[r²SCAN+rVV10] Si_Hf–V_O complex at the 180° (100) domain wall in orthorhombic Pca2_1 Hf0.5Zr0.5O2, flipped tetragonal pattern, in-register polar layers, cation layers alternate along c, pair at (0, 0, 0) and (0.25, -0.25, 0.25) of nonpolar parent cell, total charge 0, O site CN 3, DW area 51 Å²/pair (remark: not checked against measurements; the defect partly reverses its neighbours): abs(ΔE) between the two domains = 0.032 eV
[LDA on r²SCAN+rVV10 geometries] Fe_Ti–V_O pair at a (110)-oriented 180° domain wall of tetragonal PbTiO3, a and b fixed to SrTiO3, charge state +1, defect sites at (0.5, 0.5, 0.5) and (0.5, 0.5, 0) in the non-polar parent cell, 91 Å² of wall per defect (remark: not checked against measurements; uncorrected for its images' field, which can attract the wall): abs(ΔE) between the two domains = 0.287 eV